Compound; Symmetry; Case; Method; Remark; Result
K2OsBr6(110); C2/m; 5.9 Å slab; mBEEF; -; largest local magnetic moment (spin contribution) 1.577 Bohr magnetons
Cr3Mn3O8; C2/m; neutral Mn vacancy (4-fold site), 28-atom cell; vdW-DF-C09; not the ground state; "total spin moment per cell 38.92 Bohr magnetons; largest local magnetic moment (spin contribution) 4.471 Bohr magnetons"
TiVO4; Pmma; (100) surface, 7.6 Å film; HISS; -; IP 6.99 eV
CsIF(101); I4/mmm; 8.5 Å slab; hybrid DFT (HSE06); -; theoretical electronic band gap 2.91 eV
2H-NbSe2; -; Al incorporated on the Nb sublattice, site fraction 1/8; HSE06+D3(BJ); doubtful: it includes the strain energy of another functional's geometry; substitutional energy 1.96 eV
ferroelectric orthorhombic HfO2; -; Sc incorporated on the Hf sublattice, site fraction 1/8; DFT (r2SCAN); doubtful; substitutional energy 2.84 eV
Sr3TiO5; I4/mcm; vanadium incorporated on the Ti sublattice, site fraction 1/4; r2SCAN50; -; "theoretical widest band gap in the vicinity of the Fermi level 7.003 eV; theoretical occupied-unoccupied gap 7.003 eV; total spin moment per cell 1 Bohr magnetons; largest local magnetic moment (spin contribution) 0.796 Bohr magnetons"
MgZr2N; R3m; neutral O interstitial defect, 28-atom host supercell, chemical potentials taken from the elemental phases; r2SCAN+rVV10; -; defect formation enthalpy ΔH_f -4.97 eV
V3Co; Pm-3n; Cu substituting for Co, 1 in 8; BEEF-vdW; -; substitutional energy 1.04 eV
Sc3SeS2(001); Immm; 16.7 Å slab; optB86b-vdW; doubtful: it includes the strain energy of another functional's geometry; γ_surf 1.43 J/m²
InGa5Te3Se3; -; nanosheet; PBEsol+D3; doubtful; IP 5.28 eV
Li4CuNBr2; Immm; -; DFT (r2SCAN); -; "theoretical widest band gap in the vicinity of the Fermi level 1.448 eV; theoretical occupied-unoccupied gap 1.448 eV"
La2Pd4InAl; P-3m1; Cd incorporated on the In sublattice, site fraction 1/4; DFT-PBEsol; -; substitutional energy 0.44 eV
SnSiO4; Cmmm; (010) surface, 12.9 Å film; DFT (LDA); -; IP 7.46 eV
CsCu4S3; P4/mmm; neutral missing Cs atom, 32 atoms per supercell; hybrid DFT (HSE06); -; D(E) averaged from about 0.4 eV below to about 0.4 eV above E_F 0.399 states/eV per atom
Ga3AlP2Sb2(11-20); P3m1; 4.1 Å slab; DFT-PBEsol; -; IP 5.42 eV
Ir2ZnGa; Cmmm; -; SevenNet-0 (machine-learned potential); -; "elastic stiffness coefficient c44 56.97 GPa; VRH Poisson's ratio 0.421; isotropic aggregate V_P 4.245 km s⁻¹; transverse acoustic velocity v_T in polycrystalline form 1.568 km s⁻¹; Debye temperature from elastic constants 218.9 K"
HfZr2TaS8; C2/m; P incorporated on the S sublattice (site 3 of 4), site fraction 1/16; r2SCAN+D3(BJ); -; D(E) averaged from about 0.4 eV below to about 0.4 eV above E_F 0.312 states/eV per atom
TiAuAl; F-43m; -; DFT (r2SCAN); -; theoretical electronic band gap 0.85 eV
Ga6Al2P3As5; Pm; neutral Ga on the Al site (site 1 of 2), 32-atom host supercell, chemical potentials taken from the elemental phases; DFT-PBEsol; -; defect formation enthalpy ΔH_f 0.25 eV
TiAgAl2; P4mm; (110) surface, 4.2 Å film; DFT (r2SCAN); -; theoretical electronic band gap 0.00 eV
ZrGe; Cmcm; neutral Ge self-interstitial, zirconium-rich, 24 atoms/cell; MACE-MPA-0 (machine-learned potential); -; defect formation enthalpy ΔH_f 6.03 eV
Mn2CoPd2Ni3; Pmm2; -; DFT (r2SCAN); -; "D(E) averaged from about 0.4 eV below to about 0.4 eV above E_F 0.605 states/eV per atom; degree of spin polarisation around E_F -45.66 %; largest local magnetic moment (spin contribution) 3.962 Bohr magnetons"
W5RuPt4(110); P4/mmm; 7.7 Å slab; DFT-PBEsol; -; D(E) averaged from about 0.2 eV below to about 0.2 eV above E_F 0.780 states/eV per atom
BaCuO4; P-1; -; WC; -; lowest zone-center optical phonon frequency (negative if imaginary) 86.68 cm-1
TaRh6Pt5(010); Cmmm; 5.8 Å slab; DFT-PBEsol; -; work function 5.24 eV
PuPd2Si2; I4/mmm; -; OFR2; not the ground state; "D(E) averaged from about 0.2 eV below to about 0.2 eV above E_F 1.250 states/eV per atom; degree of spin polarisation around E_F 46.15 %; largest local magnetic moment (spin contribution) 4.919 Bohr magnetons"
SrAl2Ge2O8(11-20); P-3; 8.0 Å slab; DFT-PBEsol; -; γ_surf 1.29 J/m²
Pb5MgTeSe3S2; I4mm; -; PET-OMat-S (machine-learned potential); -; V/N 28.9 A^3/atom
VMnAl2; F-43m; -; r2SCAN+rVV10; -; theoretical electronic band gap 0.38 eV
Pb4SnSe3Te2; I4mm; -; DFT (r2SCAN); -; theoretical electronic band gap 0.58 eV
Hf4PtSe6Te4; P3m1; P incorporated on the Te sublattice (site 4 of 4), 8.33% P doping; BEEF-vdW; -; D(E) averaged from about 0.4 eV below to about 0.4 eV above E_F 0.214 states/eV per atom